Calculated properties

compound	system	functional	remark	core-level Ti 2p3/2 binding energy (from the Fermi level, calibrated to one measured line) [eV]
TiN(100) (clean surface)	surface Ti atom (bonded to 5 N, and to F of the adsorbate; 0.1 Å above the adsorbate-free surface's top heavy atom; one of 2 alike) beside reacted F2 (split into 2 × F (on Ti)), θ = 0.86 nm⁻²	r2SCAN ΔSCF on r2SCAN+rVV10 geometries	its lab check passed, but had no case like this; its calibration, in a metal, may not carry over; other products may be lower	455.63